Simulation summary

According to sX-LDA, NbRbI₄Cl₂ (space group P1̄) (remark: doubtful: it includes the strain energy of another functional's geometry) has a mixing energy relative to RbNbCl₆ and RbNbI₆ in the R3̄ structure of 4.009 meV atom⁻¹.
At the DFT (LDA) level, an As_Se center (5-fold site) in MnSe (space group Amm2) (1 in 12) (remark: doubtful: the moment doesn't fit the electron count, so bands are partly filled on this k-mesh) shows a M_tot per cell of 0.677 Bohr magnetons and a largest local magnetic moment (spin contribution) of 4.390 Bohr magnetons.
According to DFT-r2SCAN, tetragonal WCoSr₂O₆ (remark: not the ground state) has a net magnetic moment μ of 0.30 μ_B/atom.
At the DFT-HSE06 level, a (100) thin film of SnCo₂Zr₂ (about 11 Å thick (on the ordered crystal's own axes), with Ir for the outermost Co) shows a computed band gap E_g of 0.00 eV.